Calculated properties

When HCOOH-based thermal ALD of ruthenium from [Ru(η⁶-p-cymene)(η⁴-1,3-cyclohexadiene)] on Ru(0001) (doses: 10 Pa for 2 s then 100 Pa for 10 s, with 5 s purges, chd: 1,3-cyclohexadiene, cymene: p-cymene) is calculated with a mean-field microkinetic model on rev-vdW-DF2 (worse than guessing on published processes) (remark: this model missed its lab check; the model has no sink for the precursor's carbon, so any that stays limits growth; no growth of Ru, with solid C favoured; that may be false, as this functional puts deposition too far uphill), the net Ru growth per cycle at 100 °C is 0.00 atoms/nm² and the net Ru growth per cycle at 300 °C is 0.039 atoms/nm².